Formula, Space group, System, Method, Remark, Result
InGaZnO4 with an amorphous structure, -, "O atom (bonded to 2 In and 1 Zn at 1.89 to 2.12 Å), quenched structure 6, no defects", HSE06 on r2SCAN geometries, such values missed their lab check; a learned potential made the glass, quadrupole coupling C_Q of ¹⁷O -4.25 MHz
copper dialuminide (CuAl2), I4/mcm, "V_Al–B complex, 4 Al and 4 Cu around the boron atom", r2SCAN, "rough, from a coarse k-mesh", relaxation volume -4.5 Å³
NO adsorbed on Si-terminated tetragonal MoSi2(112), -, -, optB88-vdW//rev-vdW-DF2, the same calculation in rev-vdW-DF2 missed its lab check; the surface itself rearranges, "adsorption energy (negative if bound) -2.59 eV; formation energy (against NH3(g), H2O(g) and H2(g)) 1.51 eV"
bare Ag(111) substrate, -, "ordered monolayer of the thiol C12H10S (R-SH → RS* + ½ H2, R = biphenyl-4-yl), packing density 4.63 molecules/nm², 2 per supercell", rev-vdW-DF2, this kind of calculation missed its lab check; without the metal adatoms that real thiolates bind, "monolayer thickness (from the uncoated surface's top atom to the molecules', not counting H) 9.9 Å"
gas-phase dissociative ionization e⁻ + In(NHMe) → In + NHMe⁺ (rearranged) + 2 e⁻, -, -, PBE0-D3(BJ)//ωB97X-D3(BJ), not checked against measurements, thermochemical threshold energy at 0 K 8.68 eV
A-lanthanum oxide, -, "Co on the La site, lowest-energy configuration for each charge state", HSE06, the supercell may bias an open shell's anisotropy; not checked against measurements, transition level above the valence band top at a hydrostatic volume change of -1.5% (-1/-2) 4.274 eV; transition level above the valence band top at a hydrostatic volume change of +1.5% (-1/-2) 4.130 eV; transition level above the valence band top at -2% biaxial strain in the (001) plane (-1/-2) 4.555 eV; transition level above the valence band top at +2% biaxial strain in the (001) plane (-1/-2) 3.742 eV; transition level above the valence band top at -1% strain under uniaxial stress along [100] in the most favourable orientation (-1/-2) 4.192 eV; transition level above the valence band top at +1% strain under uniaxial stress along [100] in the most favourable orientation (-1/-2) 4.147 eV
OH-covered wurtzite CoO(0001) (5.7 bridging OH/nm²) as a model for the native oxide on Co, -, "reaction O-H* + Mo(NMe2)4 → O-Mo(NMe2)3* + HNMe2 (Mo(NMe2)4 = tetrakis(dimethylamido)molybdenum), 1.40 nm² surface unit cell", optB88-vdW//r2SCAN+rVV10, r2SCAN+rVV10 missed its lab check on barriers; a spin crossing wasn't calculated; an electron probably moves on adsorption; includes a rearrangement of the surface; its electronic state is in doubt; this method nearly closes the oxide's gap, activation barrier (from the adsorbed state) 0.96 eV
a-GaZnO (Ga:Zn = 5:1), -, "O atom (bonded to 3 Ga at 1.87 to 1.97 Å), quenched structure 2, no defects", HSE06 on r2SCAN geometries, such values missed their lab check; a learned potential made the glass, quadrupole coupling C_Q of ¹⁷O 6.46 MHz
body-centered cubic molybdenum, -, -, RPBE, not checked against measurements, Fermi surface area summed over both spins 49.3 Å⁻²; mean Fermi velocity 8.93 ×10⁵ m/s; density of states at the Fermi level 0.601 states/(eV atom)
La-substituted m-phase Hf0.5Zr0.5O2 (P21/c) with a La cation fraction of 18.8% and a compensating O-vacancy fraction of 4.69%, -, "zero external stress, random alloy modelled by one Hf13Zr13La6O61 SQS", LDA, not checked against measurements; the polar phase is strongly distorted, energy relative to the polar Pca21 phase 31.8 meV per formula unit
single Pd atom on suspended graphene with a one-ring pore (six C atoms removed) and O substituted at its 6 rim sites, -, -, r2SCAN+rVV10, not checked against measurements, barrier to pass through the sheet from where it lands 1.12 eV
amorphous In-Ga-Zn-O (In:Ga:Zn = 1:3:2), -, "O atom (bonded to 1 In, 2 Ga and 1 Zn at 1.88 to 2.37 Å), quenched structure 5, no defects", r2SCAN, such values missed their lab check; a learned potential made the glass, quadrupole coupling C_Q of ¹⁷O 3.83 MHz; field-gradient asymmetry η 0.47
H-terminated Si(111) (one H per surface Si atom), -, "etch step (*Si)SiHF2 + HCl(g) → *SiH + SiHClF2(g) (HCl breaking the last Si-Si back bond), 1.15 nm² supercell", transition-state theory on RPBE//r2SCAN+rVV10, r2SCAN+rVV10 missed its lab check on barriers, "log10 of the rate of crossing the barrier in s⁻¹ (from the gas at 1 Torr, per free site, 25 °C) -25.7; log10 of the rate of crossing the barrier in s⁻¹ (from the gas at 1 Torr, per free site, 250 °C) -13.8; log10 of the rate of crossing the barrier in s⁻¹ (from the gas at 1 Torr, per free site, 600 °C) -7.3"
monoclinic hafnium oxide, -, "defect pair of Mg on the Hf site and N on the O site, lowest-energy configuration for each charge state", DD-r2SCAN, the supercell may bias an open shell's anisotropy; not checked against measurements, slope of the formation energy with tensile biaxial strain in the (001) plane (charge 0) -1 meV/%; slope of the formation energy with tensile strain under uniaxial stress along [100] (charge 0) -50 meV/%
gas-phase dissociative electron attachment e⁻ + SiCl2(OEt) → SiCl2 + OEt⁻, -, -, r2SCAN-D4//ωB97X-D3(BJ), not checked against measurements, thermochemical threshold energy at 0 K 1.61 eV
"methylated amorphous SiO2 (a model of SiOCH), with 2.8 Si-CH3 and 1.4 OH per nm², carrying the product of O-H* + Ru(PhEt)(Et-chd) → O-Ru(PhEt)(Et-chd·H)*", -, "reaction Ru(PhEt)(Et-chd·H)* + H2 → Ru(Et-chd·H)(H2)* + PhEt (with further changes of bonds), 1.45 nm² surface unit cell, gas-phase pressure of 10 Pa", transition-state theory on ωB97M-V//r2SCAN+rVV10, not checked against measurements; a lower path may exist; a structure isn't fully relaxed; an unconfirmed saddle; one patch of a glass that a learned potential made; other bonds change too; the saddle may be that of another motion; the slab may have a lower form; with estimated vibrations, log10 of the reverse rate constant in s⁻¹ (250 °C) -0.8
electron-impact fragmentation of AlBr3(C2H4) gas into the anion AlBr3⁻ and the cation C2H4⁺, -, -, PBE0-D3(BJ)//ωB97X-D3(BJ), not checked against measurements, thermochemical threshold energy at 0 K 9.16 eV
wurtzite aluminum nitride, P6_3mc, Be on the Al site, HSE06, not checked against measurements, zero phonon line (electron capture at charge 0) 4.59 eV; relaxation energy (electron capture at charge 0) 1.19 eV; mean phonon energy (electron capture at charge 0) 63 meV; lower bound on the Huang Rhys factor (electron capture at charge 0) 18.9; classical barrier to nonradiative capture (electron capture at charge 0) 2.42 eV; emission peak if radiative (electron capture at charge 0) 3.40 eV
Nb2Se3, P2_1/m, "r²SCAN geometry, b < a < c setting", PBEsol + Boltzmann transport with a constant mean free path, the same calculation in r2SCAN missed its lab check; a component's sign depends on the scattering that is assumed; so anisotropic that a polycrystal's value can lie far from the mean, ordinary weak-field Hall coefficient at 295 K (negative if electron-like) (averaged over directions) -2.43 ×10⁻¹⁰ m³/C
the gas-phase abstraction TiCl4 + SiCl3 → TiCl3 + SiCl4, -, -, transition-state theory with Eckart tunneling on PBE0-D3(BJ)//ωB97X-D3(BJ), "not checked against measurements; overstated, as the saddle lies below the reactants", "log10 of the rate constant in cm³ molecule⁻¹ s⁻¹ (100 °C, high-pressure limit) -14.2; log10 of the rate constant in cm³ molecule⁻¹ s⁻¹ (200 °C, high-pressure limit) -14.4; log10 of the rate constant in cm³ molecule⁻¹ s⁻¹ (300 °C, high-pressure limit) -14.5; log10 of the rate constant in cm³ molecule⁻¹ s⁻¹ (400 °C, high-pressure limit) -14.6"
adsorbate-free Ru(0001), -, "O atom (in OH; bonded to H, and to 3 Ru of the surface) of the adsorbed product of the step H2O → OH* + H* (H2O dissociates at a bond to H), adsorbate coverage of 0.99 per nm²", r2SCAN ΔSCF on r2SCAN+rVV10 geometries, the product may have lower forms, "core-level O 1s binding energy (from the Fermi level, calibrated to one measured line) 531.43 eV"
Cl on O's site in amorphous In-Ga-Zn oxide (In:Ga:Zn = 5:1:6), -, "at an O site originally bonded to Ga at 1.84 Å, In at 2.06 Å, In at 2.16 Å", DD-PBE0, a learned potential made the glass; not checked against measurements; one site in one model, "reaction energy of filling the O vacancy (negative if favourable) (from ½Cl2, charge 0 when empty and +1 when filled, Fermi level at the conduction band minimum) -0.44 eV; reaction energy of filling the O vacancy (negative if favourable) (from ½Cl2, charge +2 when empty and +1 when filled, Fermi level at the conduction band minimum) -1.82 eV"
a-InZnO (In:Zn = 1:5), -, "O atom (bonded to 1 In and 2 Zn; 3.80 Å from the defect) at interstitial H (charge +1; as a hydroxyl; nearest metals Zn at 2.4 Å, Zn at 2.5 Å, Zn at 2.6 Å, Zn at 2.6 Å and Zn at 2.7 Å)", HSE06 on r2SCAN geometries, such values missed their lab check; a learned potential made the glass; includes a lasting rearrangement of the glass, quadrupole coupling C_Q of ¹⁷O 3.76 MHz
substitutional nitrogen impurity (N_O) in amorphous In-Ga-Zn-O of composition In:Ga:Zn = 3:1:2, -, "O site with original O–In bond lengths of 2.08, 2.16, 2.20 and 2.28 Å, EF at the CBM, referenced to ½N2 and ½O2", HSE06, "a learned potential made the glass; not checked against measurements, and a related check on crystals missed; a single hole may be bound too weakly; one site in one model", formation energy (charge 0) 4.89 eV
Ti(CH3CH(CH3)O)4/AlI3/H2 thermal ALD of Al3Ti on Al-terminated Al3Ti(110), -, "doses: 10 Pa for 2 s then 100 Pa for 10 s then 100 Pa for 10 s, with 5 s purges", a mean-field microkinetic model on rev-vdW-DF2 (worse than guessing on published processes), "this model missed its lab check; the model has no sink for the precursor's carbon, so any that stays limits growth; saturation is unsure, as dense layers rebuild the surface; no growth of Al3Ti, with solid Al2O3 favoured; that may be false, as this functional puts deposition too far uphill", net Al growth per cycle (200 °C) 0.00 atoms/nm²; net Ti growth per cycle (200 °C) 0.00 atoms/nm²
clean NiAl(110) slab, -, "C atom (bonded to 2 H and 2 C) of intact adsorbed EtCOOH, adsorbate coverage of 1.08 per nm²", r2SCAN ΔSCF on r2SCAN+rVV10 geometries, "not checked against measurements; the hole is probably overscreened in this small cell; a charge-transfer final state, so the main line may lie higher", "core-level C 1s binding-energy shift (relative to C bonded to 2 H and 2 C in gaseous EtCOOH, after adding the adsorbate-free surface's work function) -0.21 eV; final-state (screening) part of the C 1s shift (relative to C bonded to 2 H and 2 C in gaseous EtCOOH, after adding the adsorbate-free surface's work function) -1.61 eV"
In at the Cu(111)/β-Si3N4(0001) coincidence interface, -, "solute coverage 1 atom per 0.50 nm², 9:1 coincidence cell, 0° rotation, Si3N4 strained -0.3% and -0.3%", PBEsol, "the same calculation in r2SCAN missed its lab check; an idealized interface, with no sites tried inside the Si3N4; the conductor would break within itself first; the fracture surfaces are metastable; includes a transfer of charge that parted faces wouldn't have", Rice-Wang change in the work of separation per solute atom (negative if embrittling) (solute on the Si3N4 fracture surface) -0.25 eV
polar orthorhombic Hf0.5Zr0.5O2 (space group 29) with cation-site Sc at 6.25% and compensating O vacancies on 1.56% of the O sublattice, -, "(111) film, biaxial strain ε = +1%, one quasi-random cation arrangement in a Hf15Zr15Sc2O63 cell", PBEsol, not checked against measurements, lattice constant a 5.252 Å; lattice constant b 5.050 Å; lattice constant c 5.090 Å
NH adsorbed on the (10-12) facet of NbSi2 with Si as the terminating layer, -, -, optB88-vdW//rev-vdW-DF2, the same calculation in rev-vdW-DF2 missed its lab check; the surface itself rearranges, formation energy (against NH3(g) and H2(g)) -1.13 eV
gaseous FeCpEt(CO)2, -, -, PBE0-D3(BJ), -, dipole moment 2.69 D; HOMO energy -6.78 eV; calculated HOMO-LUMO gap 6.21 eV; zero-point energy 444.1 kJ/mol; standard entropy at 298 K 452 J/(mol K); harmonic wavenumber of the strongest infrared band 2078 cm-1
hexagonal cadmium selenide, -, P on the Se site, r2SCAN+rVV10 with HSE06 band edges, a further charge may be stable; this method missed its lab check, highest stable charge 0.00 e; lowest stable charge -1 e
the aqueous cleavage of the Si-N bond of SiH3-NHSiH3 (a cluster model of hydrogen-rich nitride or polysilazane) by H3PO4, -, "3 further explicit waters, etchant at 1 mol/L, direct path with no adduct", LC-ωPBE-D3(BJ)/SMD//B3LYP-D4, this method missed its lab check; ωB97M-V's Si-N barriers are far below those from measured etch rates, "Gibbs energy barrier at 25 °C (largest rise from the reactants or any minimum reached first) 53.5 kJ/mol; log10 of the Eyring rate per bond in s⁻¹ (25 °C, 1 mol/L of etchant) 3.4"